First-principles data

When the a-Hf0.9P0.1O2.05/3C-SiC heterojunction is calculated with dielectric-dependent PBE0 (remark: a learned potential made the glass; this method failed its lab check), the computed forbidden gap width of the dielectric is 6.398 eV.